DFT results

We ran PBEsol on SnGe$_{2}$S$_{6}$ (C2/c, monoclinic) and found that its formation energy is -0.31 eV per atom.
When Ca$_{5}$As$_{5}$P$_{3}$ (Cm, monoclinic) is calculated with optPBE-vdW (remark: doubtful), the hole mass (harmonic mean over directions) is 0.581 m_e.
We ran PBEsol on CoMn (R$\bar{3}$m, rhombohedral) and found that its volume is 10.1 Å³ per atom.
When Al3NPAs (P3m1) is calculated with r2SCAN, the formation energy is -0.64 eV per atom.
We ran PBEsol on In$_{2}$Ga$_{2}$AsSb$_{3}$ (Pmm2, orthorhombic) ((100) plane strained biaxially by +2%) (remark: without LO-TO splitting) and found that its highest zone-center phonon frequency is 215 cm⁻¹.
When Sc$_{3}$SbSe$_{2}$Te$_{4}$ (R3m, rhombohedral) is calculated with r²SCAN+D3(BJ), the calculated smallest direct gap is 0.742 eV.
We ran LDA on Ga$_{2}$Al$_{3}$P$_{4}$As (Imm2, orthorhombic) ((010) plane strained biaxially by +1.2%) and found that its volume is 20.7 Å³ per atom.
When BeAlGaTe$_{3}$Se (P1, triclinic) is calculated with PBEsol (remark: doubtful), the mean electronic relative permittivity is 9.123 and the long-wavelength refractive index (mean over directions) is 3.020.